Simulation summary

Formula, Symmetry, Case, Functional, Remark, Result, measured
A15 Nb3Pt, Pm-3n, "substitutional Cr on the Nb site, 1 in every 24 substituted", r²SCAN, -, density of states within about 0.4 eV of the Fermi level 0.981 states/eV per atom; spin polarisation near the Fermi level 3.87 %; net spin moment of the cell 3.393 μB; largest spin moment on one atom 2.931 μB, -
Fe3Pt2Ni3, P4mm, "Ru substituting for Fe (next to 6 Fe, 2 Ni and 4 Pt), 1 in 12", PBEsol, -, substitution energy 0.58 eV, -
monoclinic CdZn7S8, Pm, "substitutional As on the S site (site 6 of 8), 1 in every 16 substituted", DD-PBE0, "doubtful: differences from other cells or methods may come from unequal k-meshes, smearings or other settings", calculated widest gap near the Fermi level 1.338 eV, -
monoclinic CaLa2Ru, C2/m, -, r²SCAN, -, density of states within about 0.2 eV of the Fermi level 0.731 states/eV per atom, -
monoclinic Hf3NbTi2C6, C2/m, "neutral Hf antisite on the Ti site, supercell of 24 atoms", HSEsol, -, density of states within about 0.4 eV of the Fermi level 0.140 states/eV per atom, -
trigonal Sc2C, P-3m1, -, LDA, -, density of states within about 0.2 eV of the Fermi level 0.957 states/eV per atom; mean Fermi velocity 2.059 10⁵ m/s, -
tetragonal Ba2Ag3Al4Sn, P-4m2, "neutral Ag antisite on the Al site (site 2 of 3), 30 atoms per supercell, pure elements as reference", r²SCAN, -, defect formation energy 0.20 eV, -
K2PbSeTe, P21/m, "(010) surface, 9.0 Å film", HSEsol, -, electron affinity 1.79 eV, -
tetragonal PdNiGa, P4/nmm, -, PBEsol, -, density of states within about 0.4 eV of the Fermi level 0.669 states/eV per atom, -
monoclinic CuIn3, P21/m, "(010) slab, slab thickness = 7.9 Å", BEEF-vdW, doubtful, density of states within about 0.2 eV of the Fermi level 0.458 states/eV per atom, -
TaPt9Ga2, P4/mmm, -, PBEsol, -, density of states within about 0.4 eV of the Fermi level 0.414 states/eV per atom, -
monoclinic TiAu4, C2/m, -, LDA, -, density of states within about 0.4 eV of the Fermi level 0.739 states/eV per atom, -
hexagonal CrPdP, P-62m, "(10-10) slab, slab thickness = 10.9 Å", HISS, -, calculated band gap 0.00 eV, -
α-PbO2, -, "(010) slab, slab thickness = 5.9 Å", r²SCAN, -, calculated smallest direct gap 0.821 eV, -
monoclinic Sn2SiS4, Cm, -, mBJ, "doubtful: the cells may differ in a second way, such as a distortion that only some of them made, so their differences needn't come from the stated change", mean electron mass 1.03 m_e, -
orthorhombic TaNbCo, Fmmm, "(110) slab, slab thickness = 6.4 Å", HSE12, -, calculated band gap 0.00 eV, -
tetragonal Fe3Pt2Pd, P4/mmm, "(110) slab, slab thickness = 7.6 Å", PBEsol, -, mean distance to the nearest neighbour 2.587 Å; distance between the film's outermost nuclei 5.717 Å; shortest distance between two atoms 2.552 Å, -
monoclinic CsRbBi2S4, C2, -, LDA, doubtful, hole mass (harmonic mean over directions) 4.044 m_e, -
monoclinic PdNb2S6, C2/m, -, optB88-vdW, -, density of states within about 0.4 eV of the Fermi level 0.158 states/eV per atom, -
scheelite-type LuVO4, I41/a, "Cu substituting for V, 1 in 4", r²SCAN, -, lattice constant a 4.986 Å; lattice constant c 10.95 Å; mean distance from the doped site to its 4 nearest neighbours 1.782 Å; change in volume per atom 0.231 %, -
hexagonal ScHfPd4Ga2, P-6m2, "neutral Ga-site vacancy, 32 atoms per supercell, pure elements as reference", r²SCAN, -, defect formation energy 2.22 eV, -
cubic AlN, F-43m, "substitutional Hf on the Al site, 3.7% Hf substitution", PBEsol, -, calculated widest gap near the Fermi level 3.079 eV; calculated gap between filled and empty levels 0.000 eV, "undoped AlN (zinc blende, F-43m): band gap = 5.34 eV (indirect)"
monoclinic CdZn2Se3, P21/m, "freestanding sheet, 1-layer-thick film", rVV10, -, ionization energy 6.04 eV, -
rhombohedral Mg2Pb3S3Se2, R3m, "(11-20) slab, slab thickness = 4.0 Å", PBEsol, -, calculated smallest direct gap 2.425 eV, -
Lu2ZrO5, -, "(001) slab, roughly 11 angstroms thick, using the ordered phase's crystallographic axes, outermost lutetium atoms replaced by yttrium", vdW-DF2, -, calculated smallest direct gap 3.332 eV, -
tetragonal MgRh4ZnGa2, P4/mmm, -, LDA, -, density of states within about 0.4 eV of the Fermi level 0.316 states/eV per atom, -
monoclinic In5P3As2, C2/m, "substitutional Sn on the P site (site 2 of 2), 1 in every 9 substituted", PET-OMAD-S (machine-learned potential), -, substitution energy 0.45 eV, -
Y2TeSe, P63/mmc, -, HISS, -, density of states within about 0.4 eV of the Fermi level 0.283 states/eV per atom, -
hexagonal La2AgSi3, P-6m2, -, MVS, -, calculated band gap 0.00 eV, -
LN-type ZnTiO3, -, "substitutional Ir on the Zn site, 1 in every 8 substituted", r²SCAN, -, lattice constant a 5.081 Å; lattice constant c 13.82 Å; mean distance from the doped site to its 6 nearest neighbours 2.066 Å; change in volume per atom 0.444 %, -
Th5Pb3, P63/mcm, "Zr substituting for Th (8-fold site), 1 in 20", PBEsol, -, substitution energy 0.03 eV, -
alpha-AgGaO2, R-3m, "substitutional Zr on the Ga site, 1 in every 7 substituted", PET-OMat-S+D3(BJ) (machine-learned potential), -, substitution energy -3.36 eV, -